Simulation summary

(2×1)-O on W(110), 0.5 ML, threefold hollow adsorption, band of the W-O stretch of O bonded to Hf and three W (the 3rd highest in wavenumber of 3 such; one mode per cell) at the reacting site after the step HfCl4 → HfCl3* + Cl*, A$_{cell}$ = 1.1 nm²; rev-vdW-DF2 (remark: such values missed their lab check in r2SCAN+rVV10; the product may have lower forms); wave number (harmonic) 318 cm^-1
clean Si0.75Ge0.25(001)-2×1, gain peak (mostly the scissor of PH2 bonded to Si) in the infrared difference spectrum (after less before, reacting groups only, field normal to the surface, 20 cm-1 line width) of the step PH3(g) → PH2* + H* (at the two atoms of one dimer (bare Si and bare Si)), 2.4 nm² cell; r²SCAN+rVV10 (remark: the product may have lower forms); wave number (harmonic) 1074 cm^-1
cubic boron nitride (BN) (F$\bar{4}$3m), complex of an interstitial hydrogen atom and an interstitial hydrogen atom ($\mathrm{H_{i}}$–$\mathrm{H_{i}}$), charge 0, C3v symmetry, local vibrational mode: the highest of 3, mainly a stretch of N-H; RPBE at r²SCAN's lattice; wave number within the harmonic approximation 3761 cm^-1
low-cristobalite SiO$_{2}$(101) (single-silanol coverage: 4.9 nm⁻²), band of the symmetric N-C stretch of CH3 bonded to N (2 modes per cell) at the reacting site before the step O-Hf(C5H5)(NMe2)2* → O-HfH(C5H5)(NMe2)* + MeN=CH2 (earlier: HfCp(NMe2)3 binds at O-H and loses NMe2 as HNMe2), A$_{cell}$ = 1.6 nm²; DFT-PBEsol (remark: such values missed their lab check in r2SCAN+rVV10); harmonic freq. (intensity-weighted avg.) 938 cm^-1
hydroxylated hexagonal La$_{2}$O$_{3}$(0001) surface with 10.0 OH/nm², band of the O-H stretch of OH bonded to Hf and La (one mode per cell) at the reacting site after the step O-HfCl3* + H2O → O-HfCl2(OH)* + HCl (earlier: HfCl4 binds at O-H and loses Cl as HCl), A$_{cell}$ = 1.2 nm²; rev-vdW-DF2 (remark: such values missed their lab check in r2SCAN+rVV10; one of several forms of this termination; the product may have lower forms); wave number (harmonic) 3687 cm^-1
InGaZnO$_{4}$ (amorphous, surface OH: 6.9 nm⁻²), band of the Mo-O stretch of O bonded to Ga and Mo (mixed with the Ga-O stretch of O bonded to Ga and Mo; one mode per cell) at the reacting site after the step O-H* + MoO2Cl2 → O-MoO2Cl* + HCl, A$_{cell}$ = 1.2 nm²; r²SCAN+rVV10 (remark: such values missed their lab check in r2SCAN+rVV10; one small patch, and a learned potential made the glass; the product may have lower forms); wave number (harmonic) 842 cm^-1
bixbyite yttrium oxide, complex of an interstitial hydrogen atom and the oxygen self-interstitial ($\mathrm{H_{i}}$–$\mathrm{O_{i}}$), charge +1, C1 symmetry, local vibrational mode: the 2nd highest of 4, a bend or wag of H across its bond to O; HSE06 at r²SCAN's lattice (remark: the structure may be metastable in r2SCAN); wave number within the harmonic approximation 972 cm^-1
adsorbate-free Mo(110), band of the bend of CH bonded to two C and three Mo (mixed with the bend of CH bonded to two C and two Mo; bend of CH bonded to two C, Mo and Pt; the highest in wavenumber of 4 such; 4 modes per cell) at the reacting site after the step Pt(MeCp)Me3 → Pt(MeCp)Me2* + Me*, A$_{cell}$ = 1.1 nm²; rev-vdW-DF2 (remark: such values missed their lab check in r2SCAN+rVV10; other bonds also changed, which the equation doesn't show; the product may have lower forms); harmonic freq. (intensity-weighted avg.) 1138 cm^-1
adsorbate-free Al(111), band of the umbrella of CH3 bonded to N (mixed with the antisymmetric deformation of CH3 bonded to N; 9 modes per cell) at the reacting site after the step Hf(NMe2)4 → Hf(NMe2)3* + NMe2*, A$_{cell}$ = 1.1 nm²; r²SCAN+rVV10 (remark: such values missed their lab check in r2SCAN+rVV10; the product may have lower forms); harmonic freq. (intensity-weighted avg.) 1435 cm^-1; harmonic frequency ω of the deuterated analog (D for H) 1072 cm^-1
OH-terminated α-Al$_{2}$O$_{3}$(0001) with 15.3 bridging OH nm⁻², band of the antisymmetric Al-C stretch of CH3 bonded to Al (one mode per cell) at the reacting site after the step O-SiMe3* + AlMe3 → O-AlMe2* + SiMe4 (earlier: SiMe3(NMe2) binds at O-H and loses NMe2 as HNMe2), A$_{cell}$ = 1.4 nm²; r²SCAN+rVV10 (remark: such values missed their lab check in r2SCAN+rVV10; the product may have lower forms; less sure, as it couples to atoms that were held); wave number (harmonic) 592 cm^-1
dimerized Si(100) slab (2×1 reconstruction, one terminal H per dimer atom), band of the antisymmetric deformation of CH3 bonded to N (mixed with the antisymmetric deformation of CH3 bonded to C; 6 modes per cell) at the reacting site after the step Si-H* + Hf(NEtMe)4 → Si-Hf(NEtMe)3* + HNEtMe, A$_{cell}$ = 1.2 nm²; r²SCAN+rVV10 (remark: the product may have lower forms); harmonic frequency ω seen with the IR field perpendicular to the surface plane 1478 cm^-1; harmonic vibrational wavenumber for polarisation in the surface plane 1473 cm^-1
α-gallium nitride, complex of the nitrogen self-interstitial and the nitrogen self-interstitial ($\mathrm{N_{i}}$–$\mathrm{N_{i}}$), charge +1, C1 symmetry, local vibrational mode: the highest of 7, shared by the defect's N and N; PBEsol at r²SCAN's lattice; wave number within the harmonic approximation 1225 cm^-1
β-Si3N4(10-10) with 4.5 NH2 and 4.5 NH per nm², band of the rock of NH2 bonded to Si (the higher in wavenumber of 2 such; one mode per cell) at the reacting site after the step N-H* + Hf(NMe2)4 → N-Hf(NMe2)3* + HNMe2, 1.3 nm² cell; r²SCAN+rVV10 (remark: such values missed their lab check in r2SCAN+rVV10; the product may have lower forms); wave number (harmonic) 935 cm^-1; harmonic frequency ω of the deuterated analog (D for H) 731 cm^-1
(2×1)-reconstructed Ge(100) surface with each dimer capped by one SH and one H and all SH on the same side of the row, band of the skeletal bend at Mo bonded to Cl, two O and S (one mode per cell) at the reacting site after the step S-H* + MoO2Cl2 → S-MoO2Cl* + HCl, A$_{cell}$ = 1.3 nm²; DFT-PBEsol (remark: the product may have lower forms); wave number (harmonic) 302 cm^-1
adsorbate-free Ru(0001), band of the symmetric Ru-Si stretch of SiH bonded to three Ru (mixed with the wag of H bonded to Ru and Si; one mode per cell) at the reacting site before the step Cl* + SiH3* → SiH3Cl (earlier: SiH3Cl dissociates at its bond to Cl), A$_{cell}$ = 1.0 nm²; DFT-PBEsol (remark: such values missed their lab check in r2SCAN+rVV10); wave number (harmonic) 398 cm^-1
zinc-blende gallium arsenide (F$\bar{4}$3m), complex of gallium-site beryllium and arsenic-site sulfur (BeGa–SAs), charge 0, C3v symmetry, local vibrational mode: the highest of 2, 2-fold degenerate; HSE06 at r²SCAN's lattice; harmonic frequency calculated in the 64-atom host supercell with one k-point 487 cm^-1
hydroxylated monoclinic ZrO$_{2}$(001) (bridging OH density 7.5 nm⁻²), band of the skeletal bend at Mo bonded to Cl and five O (mixed with the antisymmetric Zr-O stretch of O bonded to Mo and two Zr; one mode per cell) at the reacting site after the step O-H* + MoO2Cl2 → O-MoO2Cl* + HCl, A$_{cell}$ = 1.1 nm²; rev-vdW-DF2 (remark: such values missed their lab check in r2SCAN+rVV10; the product may have lower forms; less sure, as it couples to atoms that were held); wave number (harmonic) 593 cm^-1
C-type scandium oxide, complex of scandium-site aluminum and oxygen-site nitrogen (AlSc–NO), charge +4, C1 symmetry, local vibrational mode: the 3rd highest of 6 found about its light atoms; DFT-r2SCAN (remark: its lab check passed, but had no case like this); wave number within the harmonic approximation 836 cm^-1
Ir(111), with a quarter layer of O in fcc hollows (2×2), band of the bend of CH bonded to two C and Ru (mixed with the C-C stretch of CH bonded to two C and Ru; the 2nd highest in wavenumber of 6 such; one mode per cell) at the reacting site after the step Ru(EtCp)2 → C14H17Ru* + H* (Ru(EtCp)2 dissociates at a C-H bond of an ethyl's CH3), 1.0 nm² cell; rev-vdW-DF2 (remark: such values missed their lab check in r2SCAN+rVV10; the product may have lower forms); wave number (harmonic) 1377 cm^-1
clean β-Ga$_{2}$O$_{3}$(010) surface, band of the antisymmetric N-C stretch of CH3 bonded to N (mixed with the skeletal bend at Ga bonded to N and three O; one mode per cell) at the reacting site after the step SiMe3(NMe2) → SiMe3* + NMe2*, A$_{cell}$ = 1.4 nm²; r²SCAN+rVV10 (remark: such values missed their lab check in r2SCAN+rVV10; the product may have lower forms); wave number (harmonic) 1032 cm^-1
hafnon (hafnium silicate), complex of oxygen-site fluorine and hafnium-site yttrium (FO–YHf), charge 0, Cs symmetry, local vibrational mode: the only one, mainly a stretch of Si-F, in a phonon gap; DFT-r2SCAN (remark: its lab check passed, but had no case like this); wave number within the harmonic approximation 757 cm^-1; harmonic wavenumber for ²⁸Si → ³⁰Si substitution at a site 1.65 Å from the F atom of the defect 748 cm^-1
3C-silicon carbide, complex of carbon-site boron and an interstitial hydrogen atom ($\mathrm{B_{C}}$–$\mathrm{H_{i}}$), 3C polytype, charge 0, C2v symmetry, local vibrational mode: the 2nd highest of 3, a bend or wag of H across its bond to B; HSE06 at r²SCAN's lattice; wave number within the harmonic approximation 1567 cm^-1
Si0.5Ge0.5(100)-(2×1), with one H on each dimer atom, band of the antisymmetric C-H stretch of CH3 bonded to N (the lower in wavenumber of 2 such; 5 modes per cell) at the reacting site after the step Si-H* + Hf(NEtMe)4 → Si-Hf(NEtMe)3* + HNEtMe, 1.2 nm² cell; DFT-PBEsol (remark: one random arrangement of the alloy; the product may have lower forms); harmonic freq. (intensity-weighted avg.) 2915 cm^-1
wurtzite zinc oxide (P6$_{3}$mc), complex of zinc-site copper and oxygen-site sulfur (CuZn–SO), charge +2, C1 symmetry, further mode above the host's phonon bands: the only one, largest on an O with 1 Cu and 3 Zn as neighbours; DFT-r2SCAN; wave number within the harmonic approximation 653 cm^-1